First-principles data

Compound	Space group	Case	Method	Result
TaAl5	P6322	-	rev-vdW-DF2	density 5.40 g/cm³; energy relative to competing phases 51 meV per atom; DOS(E_F) 0.65 per eV per atom
Mg2Ni2Ge	C2/c	-	r2SCAN	shear modulus 40 GPa; modulus of elasticity in tension 104 GPa
Y2SiSe	I41/amd	-	r2SCAN	shear modulus 50 GPa; modulus of elasticity in tension 123 GPa
Li2Ca2Cu15	R-3m	-	r2SCAN	density 6.67 g/cm³; energy relative to competing phases -7 meV per atom; atomisation energy per atom 3.55 eV/atom; DOS(E_F) 0.31 per eV per atom
Li3MgAu2	P-3m1	(11-20) slab	r2SCAN	surface energy 0.75 J/m²
Mg3TeSe2	Immm	-	r2SCAN+rVV10	density 4.47 g/cm³; energy relative to competing phases 42 meV per atom; atomisation energy per atom 3.51 eV/atom
Ta3O7F	Cmmm	-	r2SCANh	calculated min. direct gap 4.28 eV; calculated E_g (with SOC) 3.61 eV; density 8.50 g/cm³; energy relative to competing phases -4 meV per atom
MnPtSeO6	P-31c	-	r2SCAN+U	calculated E_gap 2.21 eV